First-principles data

formula & symmetry & system & method & result \\
\hline
HgAs$_2$O$_6$ & P$\bar{3}$1m & - & r2SCAN+rVV10 & hole mass in the heaviest direction 1.30 mₑ; holes' distance to the next band at their edge 0.00 eV; electrons' least distance to the next band, among the states near their edge 3.88 eV; holes' least distance to the next band, among the states near their edge 0.00 eV; distance from the electrons' edge to the other spin's 0.00 eV; distance from the holes' edge to the other spin's 0.00 eV \\
half-Heusler MgPdSb & - & wavelength: 633, thickness: 10 & PBE, from the optical spectrum & plasma energy of the free electrons 5.99 eV \\
Ca$_2$Mg$_2$Cd & I4/mmm & - & DFT (r2SCAN) & density 2.85 g/cm³; energy above competing phases 38 meV/atom; cohesive energy 1.92 eV/atom; states at Fermi level 0.55 per eV per atom \\
Nb2NS2 & P-3m1 & - & optB86b-vdW & volume 15.9 Å³/atom \\